Calculated properties

- HfRhNiCu [Pmmm, orthorhombic], +0.8% biaxial strain in the (001) plane: DFT-HSE06 (remark: without LO-TO splitting) maximum zone-center phonon frequency (no LO-TO splitting) 238 1/cm
- MoTiSiGe3 [C2, monoclinic], -2.25% biaxial strain in the (010) plane: PET-MAD-S 1.6 (machine-learned potential) average volume per atom 14.3 Å3/atom